PET-OMat-S (machine-learned potential) predicts that Mg2SiO4 (P-3m1) (+1.5% biaxial strain in the (0001) plane, other dimensions held) has an energy relative to the unstrained cell of 3.456 meV/atom and a mean in-plane stress, positive in tension of 3.299 GPa. r²SCAN+D3(BJ)-ATM gives Rh2LaB2O (No. 139) a volume of 12.6 Å³ per atom. HSE06 predicts that lithium strontium zinc fluoride (LiSrZnF6) (No. 149) (-0.75% biaxial strain parallel to (0001)) (remark: without LO-TO splitting) has a highest zone-center phonon frequency of 450 cm⁻¹. HSE06 gives SbAlO2S (No. 99) a volume of 14.6 Å³ per atom. r2SCAN gives zinc-blende GaN (No. 216) (-1% biaxial strain parallel to (110)) an energy relative to the unstrained cell of 3.210 meV/atom and a mean in-plane stress, positive in tension of -4.395 GPa. PBEsol gives radium strontium selenide (RaSr2Se3) (No. 164) (+1% biaxial strain parallel to (11-20)) a volume of 32.9 Å³ per atom. HSE06 predicts that Ti2RuZn (P4/mmm) (remark: without LO-TO splitting) has a highest zone-center phonon frequency of 317 cm⁻¹. r2SCAN predicts that Ca6S5Se (No. 12) has a density of 2.813 g/cm³, a mean distance to the nearest neighbour of 2.839 Å, a lattice constant a of 7.027 Å, a lattice constant b of 12.17 Å, a lattice constant c of 7.025 Å and a β of the conventional cell of 109.5 °. r2SCAN predicts that Ta5W4 intermetallic (No. 164) has a resistivity from phonons at 300 K (in the basal plane) of 9.359 μΩ cm, a resistivity from phonons at 300 K (along c) of 12.18 μΩ cm, an electron-phonon coupling constant λ of 0.448 and an electrons' mean free path at 300 K of 8.590 nm. HSE06+D3(BJ) predicts that Ga2In2S3Se (No. 160) has a volume of 23.8 Å³ per atom. SevenNet-l3i5 (machine-learned potential) predicts that zinc lanthanum oxide (ZnLa3O) (No. 221) (remark: without LO-TO splitting) has a highest zone-center phonon frequency of 287 cm⁻¹. r2SCAN gives GaMgAsO (No. 29) a formation energy of -1.41 eV per atom.